Calculated properties

Formula; Case; Theory; Result
the reactant complex of the gas-phase protolysis Al(CH3)2Cl + PH3 → Al(CH3)(PH2)Cl + CH4; singlet; ωB97X-D3(BJ); "Al-C internuclear distance for the bond broken in going from reactants to products 1.95 Å; Mayer bond order of the Al–C bond broken in the reaction 1.07; H-P internuclear distance for the bond broken in going from reactants to products 1.41 Å; Mayer bond order of the H–P bond broken in the reaction 0.96; r_Al–P (bond formed during the reaction) 2.52 Å; Al-P Mayer bond order (bond formed by the reaction) 0.46"
the reactant complex of the gas-phase ligand exchange Rh(EtCp)(chd) + Al(CH3)3 → Rh(CH3)(chd) + Al(EtCp)(CH3)2; "singlet; chd: 1,3-cyclohexadiene"; ωB97X-D3(BJ); "r_Al–C (bond formed during the reaction) 2.98 Å; Al-C Mayer bond order (bond formed by the reaction) 0.13"
AlH(CH3)(NH2)···NH3 precursor complex on the gas-phase protolysis pathway to AlH(NH2)2 + CH4; spin-zero state; ωB97X-D3(BJ); "Al-C internuclear distance for the bond broken in going from reactants to products 1.97 Å; Mayer bond order of the Al–C bond broken in the reaction 1.05; H-N internuclear distance for the bond broken in going from reactants to products 1.02 Å; Mayer bond order of the H–N bond broken in the reaction 0.97; r_Al–N (bond formed during the reaction) 2.08 Å; Al-N Mayer bond order (bond formed by the reaction) 0.47"
pre-reactive complex for gas-phase ligand exchange between AlH2(C2H5) and BH3 to form AlH3 and BH2CH2CH3; spin-zero state; ωB97X-D3(BJ); "Al-C internuclear distance for the bond broken in going from reactants to products 1.94 Å; Mayer bond order of the Al–C bond broken in the reaction 1.08; B-H internuclear distance for the bond broken in going from reactants to products 1.28 Å; Mayer bond order of the B–H bond broken in the reaction 0.53; r_Al–H (bond formed during the reaction) 1.76 Å; Al-H Mayer bond order (bond formed by the reaction) 0.42"
an intermediate of the gas-phase ligand exchange Rh(EtCp)(CO)2 + AlCl3 → RhCl(CO)2 + Al(EtCp)Cl2; singlet, with both the old and the new bonds; ωB97X-D3(BJ); "r_Al–C (bond formed during the reaction) 2.02 Å; Al-C Mayer bond order (bond formed by the reaction) 0.95"
the reactant complex of the gas-phase ligand exchange AlH(CH3)2 + TiCl4 → AlH(CH3)Cl + Ti(CH3)Cl3; singlet; ωB97X-D3(BJ); "Al-C internuclear distance for the bond broken in going from reactants to products 1.94 Å; Mayer bond order of the Al–C bond broken in the reaction 1.11; Ti-Cl internuclear distance for the bond broken in going from reactants to products 2.37 Å; Mayer bond order of the Ti–Cl bond broken in the reaction 0.71; r_Al–Cl (bond formed during the reaction) 2.29 Å; Al-Cl Mayer bond order (bond formed by the reaction) 0.57"
the gas-phase ligand exchange Ru(C2H5)Cp(CO)2 + Al(CH3)3 → Ru(C2H5)(CH3)(CO)2 + Al(CH3)2Cp; -; ωB97X-D3(BJ); "Al-C distance (new bond, second product) 2.26 Å; MBO(Al–C) for the new bond in the second product 1.88; net charge on Al in the second product from Hirshfeld population analysis 0.50 e"
Pt(CH2CHCH2)2 + AlH3 → PtH(CH2CHCH2) + AlH2(CH2CHCH2) TS (ligand exchange, gas phase); elementary reaction 1 of 2 in the spin-singlet route; ωB97X-D3(BJ); "r_Al–C (bond formed during the reaction) 2.25 Å; Al-C Mayer bond order (bond formed by the reaction) 0.60"
W(CH3)6 + AlH3 → WH(CH3)5 + AlH2(CH3) TS (ligand exchange, gas phase); elementary reaction 1 of 2 in the spin-singlet route; ωB97X-V; "r_Al–C (bond formed during the reaction) 2.61 Å; Al-C Mayer bond order (bond formed by the reaction) 0.19"